With HSE, we obtain for a (010) slab of RbH$_2$OF in Pnma (8.3 Å slab) a calculated band gap E$_g$ of 6.9 eV.
With HSE12s, we obtain for a (010) slab of KHfO$_3$ in C2/c (11.4 Å slab) a calculated band gap E$_g$ of 1.1 eV.
Calculations on a (11$\bar{2}$0) slab of VGe$_2$ in P6$_2$22 (6.3 Å slab) with HSE yield a calculated band gap E$_g$ of 0.0 eV.
Calculations on BaMgInGa$_3$ in P3m1 with r²SCAN yield a calculated band gap E$_g$ of 0.0 eV.
Calculations on the (100) surface of NaCa3Bi2H in Immm (6.9 Å film) with HISS+SOC yield a calculated band gap E$_g$ of 0.0 eV.
With rVV10, we obtain for a sheet of SnAu2F8 in P-1 (2 layers) a calculated band gap E$_g$ of 1.4 eV.
Calculations on a (11$\bar{2}$0) slab of SrMg$_2$Rh in R3m (6.9 Å slab) with GGA-PBEsol yield a calculated band gap E$_g$ of 0.0 eV.
Calculations on Nb4N5 in I4/m with PBEsol+DMFT yield a calculated band gap E$_g$ of 0.0 eV.
Calculations on Pd$_5$Zn$_2$Si in Pbam with HSE yield a calculated band gap E$_g$ of 0.0 eV.
Calculations on Ti4Fe4Co3IrIn4 in P-43m with GGA-PBEsol yield a calculated band gap E$_g$ of 0.0 eV.
Calculations on a (10$\bar{1}$0) slab of Hf$_3$Cu$_4$Si$_2$ in P$\bar{6}$2m (16.2 Å slab) with r²SCAN yield a calculated band gap E$_g$ of 0.0 eV.
Calculations on Nb2Sn2Te3S3Se2 in Cm with HSE yield a calculated band gap E$_g$ of 0.0 eV.
Calculations on a (11$\bar{2}$0) slab of BaSrZnAl in R3m (6.7 Å slab) with HSE yield a calculated band gap E$_g$ of 0.0 eV.
With HLE17, we obtain for a (101) slab of ScCuOS in P4/nmm (13.2 Å slab) (remark: doubtful: the cells may differ in a second way, such as a distortion that only some of them made, so their differences needn't come from the stated change) a calculated band gap E$_g$ of 1.5 eV.
Calculations on a (001) slab of NiAu in P4/nmm (13.9 Å slab) with HSE yield a calculated band gap E$_g$ of 0.0 eV.
Calculations on the (100) surface of Ca2CuFeO3S in P4/nmm (7.5 Å film) with HSE (remark: doubtful) yield a calculated band gap E$_g$ of 1.0 eV.
With N12-SX, we obtain for a (100) slab of Rb$_2$HgGeSe$_4$ in I$\bar{4}$ (3.9 Å slab) a calculated band gap E$_g$ of 2.4 eV.
With rMS-RPBEl, we obtain for Ti$_3$Ru in Immm a calculated band gap E$_g$ of 0.0 eV.
Calculations on a (100) slab of Ta$_5$Pt in C2/m (14.4 Å slab) with HISS yield a calculated band gap E$_g$ of 0.0 eV.
With HSE, we obtain for a (11$\bar{2}$0)-oriented film of V$_2$IrC (~7 Å thick, indexed on the ordered crystal's axes) a calculated band gap E$_g$ of 0.0 eV.
With HISS+SOC, we obtain for Pb$_2$PdCl$_6$ in P2$_1$/c a calculated band gap E$_g$ of 3.6 eV.
With GGA-PBEsol, we obtain for a (10$\bar{1}$0) slab of ScHfP$_2$ in R$\bar{3}$m (10.6 Å slab) a calculated band gap E$_g$ of 0.0 eV.
Calculations on a (10$\bar{1}$0) slab of Ti$_3$Ni$_3$Ge$_2$Si in P$\bar{6}$2m (5.3 Å slab) with r²SCAN yield a calculated band gap E$_g$ of 0.0 eV.
With mBEEF, we obtain for a 2D sheet of AgInP$_2$Se$_6$ in P$\bar{3}$1c (layer count 4) a calculated band gap E$_g$ of 1.2 eV.